Simulation summary

bare α-Al2O3(0001), Cl atom (bonded to Si; one of 3 alike) of intact adsorbed SiCl4, coverage 0.73 per nm² | r2SCAN on r2SCAN+rVV10 geometries (remark: at best metastable, as a reacted form is lower) | net Bader charge of the chlorine atom in the ground state -0.71 e | Q_Bader of Cl (final state, incl. core-hole charge) 0.03 e | Bader electron gain ΔN of the adsorbate in response to core ionization (overestimates the transferred charge) 0.07 | range of initial-state Cl 2p3/2 core-level shifts among like atoms (max − min) 0.09 eV
(101) face of alpha-cristobalite SiO2 carrying 4.9 hydroxyls per square nanometre as single silanols, Cl atom (in C3H7Cl3MoO; bonded to Mo; accepting an H bond from O; one of 3 alike) of the adsorbed product of the step O-MoCl4* + iPrOH → O-MoCl3(OiPr)* + HCl (earlier: MoCl5 binds at O-H and loses Cl as HCl), at a coverage of 0.61/nm² | r2SCAN on r2SCAN+rVV10 geometries (remark: the product may have lower forms) | net Bader charge of the chlorine atom in the ground state -0.55 e | Q_Bader of Cl (final state, incl. core-hole charge) 0.07 e | Bader electron gain ΔN of the adsorbate in response to core ionization (overestimates the transferred charge) 0.16 | range of initial-state Cl 2p3/2 core-level shifts among like atoms (max − min) 0.59 eV
O(2×2)/Ru(0001) surface with hcp-site O at 1/4 ML coverage, Cl atom (in a molecule with no bond to the surface; bonded to 2 F) of intact adsorbed ClF3, at a coverage of 0.99/nm² | r2SCAN on r2SCAN+rVV10 geometries (remark: partly dissociated, with a bond stretched by over 18%; at best metastable, as a reacted form is lower; a charge-transfer final state, so the main line may lie higher) | Q_Bader of Cl (final state, incl. core-hole charge) 0.87 e | Bader electron gain ΔN of the adsorbate in response to core ionization (overestimates the transferred charge) 1.16
bare a-InGaZnO4 surface, Cl atom (bonded to Ga, and to In of the surface) of intact adsorbed GaCl3, at a coverage of 0.86/nm² | r2SCAN on r2SCAN+rVV10 geometries (remark: one small patch, and a learned potential made the glass; partly dissociated, with a bond stretched by over 18%) | net Bader charge of the chlorine atom in the ground state -0.58 e | Q_Bader of Cl (final state, incl. core-hole charge) 0.07 e | Bader electron gain ΔN of the adsorbate in response to core ionization (overestimates the transferred charge) 0.26
adsorbate-free (111) surface of CoSi2 with Si/Co/Si as its top three atomic layers, Cl atom (bonded to Ti, and to Si of the surface; one of 2 alike) of intact adsorbed TiCl4, at a coverage of 0.91/nm² | r2SCAN on r2SCAN+rVV10 geometries (remark: at best metastable, as a reacted form is lower) | net Bader charge of the chlorine atom in the ground state -0.68 e | Q_Bader of Cl (final state, incl. core-hole charge) -0.08 e | Bader electron gain ΔN of the adsorbate in response to core ionization (overestimates the transferred charge) 0.52
bare Cu(111), Cl atom (bonded to 3 Cu of the surface; one of 3 alike) of reacted SnCl4 (split into Cl2Sn (on Cu) and 2 × Cl (on Cu)), coverage 1.14 per nm² | r2SCAN on r2SCAN+rVV10 geometries (remark: other products may be lower) | net Bader charge of the chlorine atom in the ground state -0.55 e | Q_Bader of Cl (final state, incl. core-hole charge) -0.03 e | Bader electron gain ΔN of the adsorbate in response to core ionization (overestimates the transferred charge) 0.60 | range of initial-state Cl 2p3/2 core-level shifts among like atoms (max − min) 0.28 eV
Si(100)(2×1) with 0.5 ML NH2 and 0.5 ML H paired on each dimer, with NH2 confined to one side of the row, Cl atom (in ClH2Si; bonded to Si) of reacted SiH2Cl2 (split into ClH4NSi (with NH2 from the slab, with no bond to the surface) and Cl (on Si)), at a coverage of 0.85/nm² | r2SCAN on r2SCAN+rVV10 geometries (remark: other products may be lower) | net Bader charge of the chlorine atom in the ground state -0.79 e | Q_Bader of Cl (final state, incl. core-hole charge) -0.01 e | Bader electron gain ΔN of the adsorbate in response to core ionization (overestimates the transferred charge) 0.16
(-111)-oriented monoclinic HfO2 after surface hydroxylation (2.3 × 10¹⁴ terminal and 2.3 × 10¹⁴ bridging OH groups/cm²), Cl atom (in Cl2Hf; bonded to Hf) of the adsorbed product of the step O-H* + O-HfCl3* → (O)2HfCl2* + HCl (earlier: HfCl4 binds at O-H and loses Cl as HCl), at a coverage of 0.76/nm² | r2SCAN on r2SCAN+rVV10 geometries (remark: the product may have lower forms) | net Bader charge of the chlorine atom in the ground state -0.65 e | Q_Bader of Cl (final state, incl. core-hole charge) 0.10 e | Bader electron gain ΔN of the adsorbate in response to core ionization (overestimates the transferred charge) 0.23
bare W(110), Cl atom (bonded to 3 W of the surface; one of 2 alike) of the adsorbed product of the step MoCl4* → MoCl3* + Cl* (earlier: MoCl5 dissociates at its bond to Cl), coverage 0.88 per nm² | r2SCAN on r2SCAN+rVV10 geometries (remark: the product may have lower forms) | net Bader charge of the chlorine atom in the ground state -0.64 e | Q_Bader of Cl (final state, incl. core-hole charge) -0.12 e | Bader electron gain ΔN of the adsorbate in response to core ionization (overestimates the transferred charge) 0.55 | range of initial-state Cl 2p3/2 core-level shifts among like atoms (max − min) 0.23 eV
bare TiN(100), Cl atom (bonded to Ti of the surface) of the adsorbed product of the step HfCl4 → HfCl3* + Cl*, coverage 0.86 per nm² | r2SCAN on r2SCAN+rVV10 geometries (remark: the program warned about the relaxation's electronic state; the product may have lower forms) | net Bader charge of the chlorine atom in the ground state -0.70 e | Q_Bader of Cl (final state, incl. core-hole charge) -0.01 e | Bader electron gain ΔN of the adsorbate in response to core ionization (overestimates the transferred charge) 0.49
Ir(111) surface with a 1/4 ML (2×2) oxygen overlayer in fcc hollow sites, Cl atom (bonded to Ir of the surface; accepting an H bond from O) of reacted SiHCl3 (split into Cl2Si (on Ir and O), H (on O) and Cl (on Ir)), at a coverage of 0.98/nm² | r2SCAN on r2SCAN+rVV10 geometries (remark: other products may be lower) | net Bader charge of the chlorine atom in the ground state -0.46 e | Q_Bader of Cl (final state, incl. core-hole charge) 0.03 e | Bader electron gain ΔN of the adsorbate in response to core ionization (overestimates the transferred charge) 0.60
bare, unpassivated (110) NiAl, Cl atom (in Cl3MoO; bonded to Mo, and to Al of the surface; Cl-Mo 2.52 Å, Cl-surface Al 2.44 Å) of reacted MoOCl4 (split into Cl3MoO (on Al and Ni) and Cl (on Al and Ni)), at a coverage of 1.08/nm² | r2SCAN on r2SCAN+rVV10 geometries (remark: other products may be lower) | net Bader charge of the chlorine atom in the ground state -0.73 e | Q_Bader of Cl (final state, incl. core-hole charge) -0.09 e | Bader electron gain ΔN of the adsorbate in response to core ionization (overestimates the transferred charge) 0.61
clean rutile TiO2(110) surface, Cl atom (in ClMoO2; bonded to Mo, and to Ti of the surface) of the adsorbed product of the step MoO2Cl2 → MoO2Cl* + Cl*, at a coverage of 0.87/nm² | r2SCAN on r2SCAN+rVV10 geometries (remark: the product may have lower forms) | net Bader charge of the chlorine atom in the ground state -0.56 e | Q_Bader of Cl (final state, incl. core-hole charge) 0.07 e | Bader electron gain ΔN of the adsorbate in response to core ionization (overestimates the transferred charge) 0.31
additional Cl atom in a-Ru50Ta50, in one cell, at the highest saddle of the easiest endless path, with nearby atoms Ta 2.32, Ta 2.33, Ru 2.48, Ta 2.48, Ru 2.59, Ta 2.71 Å away | r2SCAN (remark: a learned potential made the glass) | Cl Bader charge -0.89 e | partial atomic volume Ω_Cl (rough estimate) 17.0 Å3 | largest shift in a host atom's position (one tantalum atom) 0.90 angstrom
bare, unpassivated (110) RuAl, Cl atom (in Cl3Ti; bonded to Ti, and to Ru of the surface; one of 3 alike) of reacted TiCl4 (split into Cl3Ti (on Al and Ru) and Cl (on Al and Ru)), at a coverage of 1.00/nm² | r2SCAN on r2SCAN+rVV10 geometries (remark: other products may be lower) | net Bader charge of the chlorine atom in the ground state -0.60 e | Q_Bader of Cl (final state, incl. core-hole charge) -0.04 e | Bader electron gain ΔN of the adsorbate in response to core ionization (overestimates the transferred charge) 0.63 | range of initial-state Cl 2p3/2 core-level shifts among like atoms (max − min) 0.37 eV
clean Al(111), Cl atom (in Cl2MoO; bonded to Mo, and to Al of the surface) of the adsorbed product of the step MoO2Cl2 → MoOCl2* + O*, at a coverage of 0.91/nm² | r2SCAN on r2SCAN+rVV10 geometries (remark: the product may have lower forms) | net Bader charge of the chlorine atom in the ground state -0.75 e | Q_Bader of Cl (final state, incl. core-hole charge) -0.12 e | Bader electron gain ΔN of the adsorbate in response to core ionization (overestimates the transferred charge) 0.58